Calculated properties

Q: What does r2SCAN give for an Au1 P1 Sr1(100) slab (#71) (4.3 Å film)?
A: The surface energy σ is 0.84 J m-2.

Task: estimate the vdW-DF-cx result for the (110) surface of TiVC (I41md) (8.5 Å film) (remark: doubtful: it includes the strain energy of another functional's geometry).
Answer: surface energy σ 2.57 J m-2

Q: What does SOGGA give for the (100) surface of CuInS2 (Pnma) (12.8 Å film) (remark: doubtful: it includes the strain energy of another functional's geometry)?
A: The surface energy σ is 0.46 J m-2.

Q: What does r2SCAN give for an ordered PbS0.5Te0.5(001) slab (#12) (7.2 Å film)?
A: The surface energy σ is 0.37 J m-2.

Task: estimate the r2SCAN result for a Cd1 Cs2 Ge1 Te4(100) slab (#121) (9.0 Å film).
Answer: surface energy σ 0.19 J m-2

Q: What does LDA give for the (110) surface of NbRu2Al (P4/mmm) (8.7 Å film) (remark: doubtful: it includes the strain energy of another functional's geometry)?
A: The surface energy σ is 2.61 J m-2.

Q: What does SevenNet-l3i5 (machine-learned potential) give for a Ni1 Pt2 Ru3(010) slab (#8) (8.1 Å film)?
A: The surface energy σ is 2.17 J m-2.

Q: What does WC give for a Nb2 Si2 W1(100) slab (#127) (13.1 Å film) (remark: doubtful: it includes the strain energy of another functional's geometry)?
A: The surface energy σ is 2.68 J m-2.

Q: What does HSE06 give for a Cd1 Se1 Te1 Zn1(010) slab (#9) (4.3 Å film)?
A: The surface energy σ is 0.21 J m-2.

Q: What does HISS give for the (11-20) surface of BaYPd2Ga2 (P-3m1) (6.8 Å film) (remark: doubtful: it includes the strain energy of another functional's geometry)?
A: The surface energy σ is 1.00 J m-2.

Q: What does AM05 give for an Al1 La2 Si1(110) slab (#11) (10.0 Å film) (remark: doubtful: it includes the strain energy of another functional's geometry)?
A: The surface energy σ is 1.25 J m-2.

Task: estimate the r2SCAN result for an Ag1 Mg1 Pt1 Zr1(110) slab (#216) (9.3 Å film).
Answer: surface energy σ 1.31 J m-2

Q: What does PBEsol give for an ordered In0.8Al0.2Sb(100) slab (#119) (9.1 Å film)?
A: The surface energy σ is 0.46 J m-2.

Task: estimate the r2SCAN result for a C4 Zr5(10-11) slab (#166) (5.7 Å film).
Answer: surface energy σ 3.16 J m-2

Q: What does PBEsol give for an ordered CaS0.8Se0.2(110) slab (#12) (7.6 Å film)?
A: The surface energy σ is 1.11 J m-2.

Q: What does HSE06 give for an Al4 As1 Ga1 P4(010) slab (#8) (5.8 Å film)?
A: The surface energy σ is 0.98 J m-2.

Task: estimate the HISS result for a C2 Hf4 N3 Zr1(110) slab (#107) (9.1 Å film) (remark: doubtful: it includes the strain energy of another functional's geometry).
Answer: surface energy σ 1.64 J m-2

Task: estimate the LDA result for the (10-10) surface of SrAu2AgZn2 (P-3m1) (11.6 Å film) (remark: doubtful: it includes the strain energy of another functional's geometry).
Answer: surface energy σ 1.19 J m-2

Q: What does r²SCAN+rVV10 give for the (100) surface of YCo2AlC (Cmcm) (5.7 Å film)?
A: The surface energy σ is 2.51 J m-2.

Task: estimate the N12 result for a Nb5 Ta2(110) slab (#139) (9.3 Å film) (remark: doubtful: it includes the strain energy of another functional's geometry).
Answer: surface energy σ 2.46 J m-2

Q: What does HSE12 give for an Al1 Ti2 W1(110) slab (#225) (6.7 Å film) (remark: doubtful: it includes the strain energy of another functional's geometry)?
A: The surface energy σ is 2.49 J m-2.

Q: What does BEEF-vdW give for an Al4 As1 P2 Sb1(11-20) slab (#156) (6.0 Å film) (remark: doubtful: it includes the strain energy of another functional's geometry)?
A: The surface energy σ is 0.69 J m-2.

Q: What does PET-MAD-S 1.6 (machine-learned potential) give for an Al3 As1 In1 P3(010) slab (#8) (7.9 Å film)?
A: The surface energy σ is 0.86 J m-2.

Task: estimate the r2SCAN result for an Al1 P3 Si1(001) slab (#62) (6.1 Å film).
Answer: surface energy σ 0.49 J m-2